According to DD-RSH-CAM, interstitial H in wolframite-type MgWO4 in P2/c (remark: further charges may be stable) has a transition level above valence band (+1/0) of 4.64 eV and a transition level below conduction band (+1/0) of 1.53 eV.